DFT results

formula	theory	vertical position of I above the clean surface's outermost atoms [Å]	deviation of the iodine atom from the regular lattice position [Å]	closest iodine–titanium contact distance [Å]	closest iodine–aluminum contact distance [Å]	net charge on iodine (Bader partitioning) [e]	maximum relaxation distance of any host atom [Å]
one I atom replacing one Al atom 4.0 Å under the Al-terminated (110) face of Al3Ti	rev-vdW-DF2	-3.92	0.04	2.68	3.00	-1.12	0.17